At the HSE06 on r²SCAN geometries level, an In atom (neighbours O at 2.07, 2.11, 2.15, 2.16 and 2.21 Å; nearest metal Ga at 2.98 Å; 7.3 Å from the defect) at an O vacancy holding two H (charge +1; as one H on metal and a hydroxyl; the missing O was bonded to 1 In, 1 Ga and 1 Zn; nearest metals Ga at 1.7 Å, Zn at 2.0 Å, Zn at 2.9 Å, In at 3.0 Å and In at 3.6 Å) in low-density amorphous InGaZnO$_4$ (5.24 g/cm³) (remark: not checked against measurements; a learned potential made the glass; this method's Ga and In couplings were 30 to 70% too small in two measured radicals; the isotropic part lacks core polarization) shows a Fermi contact term for ¹¹⁵In of 82.0 MHz, a ¹¹⁵In A-tensor principal value (smallest by absolute value) of 81.0 MHz, a principal ¹¹⁵In hyperfine coupling constant of intermediate magnitude of 82.0 MHz and a ¹¹⁵In hyperfine coupling tensor principal component (largest in magnitude) of 83.0 MHz.